Computed values

Within HSE06+D3, Cu₂Ga₂Te₃Se in No. 5 is found to have a net moment of 0.00 μB/atom.

B19 TiPd in No. 51 was studied in DFT (r2SCAN) (remark: the magnetic order is undecided), where its net moment equals 0.00 μB/atom.

Within DFT (r2SCAN), KBa₂IO₆ in No. 225 is found to have a net moment of 0.00 μB/atom.

Rb₂Ba₂O₃ in No. 12 was studied in DFT (r2SCAN), where its net moment equals 0.00 μB/atom.

Within optB86b-vdW, Au₂Be in No. 139 is found to have a net moment of 0.00 μB/atom.

Within DFT (r2SCAN), Ti₈Sb in No. 139 is found to have a net moment of 0.00 μB/atom.

Ge₃Te₂I₂ in No. 166 was studied in r2SCAN+rVV10, where its net moment equals 0.00 μB/atom.

Mn₂V₃O₈ in No. 173 was studied in r2SCAN+U, where its net moment equals 1.00 μB/atom.